Computed values

DD-PBE0 on HSE06 geometries predicts that Al on Si's site next to interstitial F in 4H-SiC [P63mc] (4H polytype, charge -1, spin 1/2, on the hexagonal site of Si, about C1 symmetry, nucleus: C with 4 Si at 1.88 to 1.89 Å, 2.8 Å from the atom with the most spin) (remark: this charge is never the stable one) has a carbon-13 contact hyperfine coupling of 19.7 MHz, a b(¹³C) (where A∥ = a + 2b) of 6.64 MHz and a local spin population from Voronoi analysis of 0.061 electrons.